First-principles data

Calculations on an O atom (neighbours Ga at 1.89 Å (which has 4 O), In at 2.06 Å (4 O), In at 2.22 Å (6 O)) in amorphous InGaZnO4 with a low mass density of 5.24 g cm⁻³ (melt-quench model no. 1, without defects, 1 eV smearing, energy calibration from the experimental ZnO peak position) with LAK with a full core hole on r²SCAN geometries (remark: such values missed their lab check; a learned potential made the glass) yield a rising-edge energy at 0.25 Mb in the O K-edge absorption spectrum of 531.15 eV, a normalized first moment of the O K-edge XAS spectrum over 528–548 eV of 538.42 eV, a 1st peak energy in O K-XANES (of 2 peaks) of 533.6 eV and an O K-edge absorption peak energy (2nd of 2 peaks) of 540.8 eV.